First-principles data

Al₄GaN₆Y (Cm, No. 8), (100)-plane biaxial strain: +4.5% / GLLB-SC / hole effective mass m_h* harmonically averaged over directions: 1.492 m₀
CuMnO₂ (P-1, No. 2) / LDA+U (remark: doubtful) / hole effective mass m_h* harmonically averaged over directions: 2.282 m₀
Cd₅S₃Se₂ (R3m, No. 160), at 2 GPa / vdW-DF2 / hole effective mass m_h* harmonically averaged over directions: 0.184 m₀
SnC (P63mc) / DFT-PBEsol / hole effective mass m_h* harmonically averaged over directions: 0.215 m₀
F₄MnNa₂ (I4/mmm, No. 139) / DFT (LDA) (remark: doubtful) / hole effective mass m_h* harmonically averaged over directions: 5.001 m₀
Li₄OS₃Ti (Cmc2₁, No. 36) / DFT-PBE / hole effective mass m_h* harmonically averaged over directions: 1.079 m₀
Al₂AsInP₂ (P3m1, No. 156) / DFT-PBEsol / hole effective mass m_h* harmonically averaged over directions: 0.250 m₀
In₃N₄Sc (P3m1, No. 156) / DFT-PBEsol / hole effective mass m_h* harmonically averaged over directions: 0.308 m₀
LiNaNbS₆Sb (R3, No. 146) / DFT-PBE (remark: doubtful) / hole effective mass m_h* harmonically averaged over directions: 0.540 m₀
W4S7Te (P3m1), -1.5% uniaxial strain along [11-20] / PBE+D3(BJ) / hole effective mass m_h* harmonically averaged over directions: 1.029 m₀ / E_strained − E_unstrained: 3.158 meV atom⁻¹ / uniaxial stress (+ tensile, − compressive): -3.680 GPa
MoSe₄Te₄W₃ (Pm, No. 6), uniaxial strain ε = +1.2% along [100] / rev-vdW-DF2 / hole effective mass m_h* harmonically averaged over directions: 1.276 m₀ / E_strained − E_unstrained: 1.396 meV atom⁻¹ / uniaxial stress (+ tensile, − compressive): 1.647 GPa
ScPb2NbO6 (Pmm2), -3% biaxial strain in the (010) plane / DFT-PBE / hole effective mass m_h* harmonically averaged over directions: 0.518 m₀ / E_strained − E_unstrained: 14.05 meV atom⁻¹ / mean in-plane normal stress in the tension-positive convention: -5.567 GPa
titanium orthosilicate (F-43m, No. 216) / optB88-vdW (remark: doubtful) / hole effective mass m_h* harmonically averaged over directions: 1.655 m₀
Hf₃Se₈Zr (C2/m, No. 12), under biaxial strain of +2% in the (100) plane, other dimensions fixed / PBE+D3(BJ) / hole effective mass m_h* harmonically averaged over directions: 0.427 m₀ / E_strained − E_unstrained: 8.064 meV atom⁻¹ / mean in-plane normal stress in the tension-positive convention: 2.617 GPa
AlB₃N₄ (Imm2, No. 44) / PBE+D3 (remark: doubtful) / hole effective mass m_h* harmonically averaged over directions: 1.181 m₀
hafnium silicate (Fmmm, No. 69), -2.4% [010] uniaxial strain, lateral dimensions fixed / optB88-vdW / hole effective mass m_h* harmonically averaged over directions: 1.820 m₀